| Formula | Case | Method | Bader atomic charge q(Al) in the electronic ground state [e] | Bader charge on Al in the core-hole state, including the charge of the hole [e] | Range (max − min) of Al 2p3/2 shifts over like atoms in the initial-state approximation [eV] |
|---|---|---|---|---|---|
| fluorinated α-Al2O3(0001), with 5.1 terminal F and 5.1 bridging F per nm² | surface Al atom (bonded to 5 O and F; 3.2 Å below the surface's top heavy atom; one of 14 alike) | r2SCAN on r2SCAN+rVV10 geometries | 2.51 | 3.00 | 0.33 |